Computed values

| compound | space group | system | theory | remark | ²⁷Al Fermi contact coupling A_iso [MHz] | b(²⁷Al) = (A∥ − A_iso)/2 [MHz] |
|---|---|---|---|---|---|---|
| corundum (Al2O3) | - | Ru replacing Al, charge +2, spin 3/2, about C3 symmetry, nucleus: Al with 6 O at 1.82 to 2.05 Å, 3.6 Å from the atom with the most spin, mean of 3 alike | r²SCAN on HSE06 geometries | the isotropic part lacks core polarization | 1.42 | 0.66 |
| wurtzite AlN | P63mc | Ir on Al's site, charge +1, spin 1/2, about C1 symmetry, nucleus: Al with 4 N at 1.88 to 1.89 Å, 3.23 Å from the atom with the most spin | r²SCAN on HSE06 geometries | the isotropic part lacks core polarization | 24.5 | 2.18 |